{"formula": "amorphous InGaZnO4 (cooled at 3 K/ps)", "case": "In atom (bonded to 5 O at 2.08 to 2.19 Å), defect-free, quenched sample 2", "xc": "HSE06 on r2SCAN geometries", "remark": "such values missed their lab check, which had only other elements; a learned potential made the glass", "C_Q (e²qQ/h) of ¹¹⁵In [MHz]": -146}